{"compound": "monoclinic SnCdAg2S4", "space_group": "Pm", "method": "r2SCAN+rVV10", "first moment of the normalized phonon density of states [cm⁻¹]": 165, "first-moment Debye temperature [K]": 317, "width of the widest forbidden frequency range between phonon bands [cm⁻¹]": 38, "vibrational energy at 0 K [meV/atom]": 30.7, "isochoric specific heat capacity (298 K) [kJ/(kg K)]": 0.323}